Crystal; Symmetry; Case; Functional; Remark; Result
tetragonal Hf5MoRu4; P4/mmm, No. 123; (101)-oriented surface, 12.6 Å thick film; r2SCAN+SOC; -; DOS near E_F (about ±0.2 eV) 0.521 states/eV per atom
VZn7; Fm-3m; Ga substituting for Zn (next to 12 Zn), 1 in 28; LDA; -; "DOS near E_F (about ±0.4 eV) 0.493 states/eV per atom; largest local spin magnetic moment μ_spin 0.000 Bohr magnetons"
tetragonal Cs2KZrOF5; I4mm, No. 107; neutral F vacancy defect (Vac_F) (6-fold site), relative to the pure elements, supercell of 30 atoms; SevenNet-l3i5 (machine-learned potential); -; E_form 4.89 eV
B2 FeAl; -; Os-on-Fe substitution (Os_Fe), 1 out of 16; r²SCAN; doubtful: it includes the strain energy of another functional's geometry; substitution energy -1.76 eV
hexagonal Co2AgAl; P-6m2, No. 187; (11-20)-oriented surface, 4.0 Å thick film; r2SCAN+rVV10; doubtful: it includes the strain energy of another functional's geometry; surface energy σ 1.82 J/m2
monoclinic LaCoAl; C2/m, No. 12; -; r²SCAN; -; calculated E_gap 0.00 eV
Ca3Bi3As2PSe2S; P1; -; HSE; -; average distance between Se and its 6 nearest neighbours 3.022 Å
In2Ga2PSb3; Cm; neutral In vacancy (site 3 of 4), 48-atom cell; HSE; -; calculated occupied-unoccupied gap 0.000 eV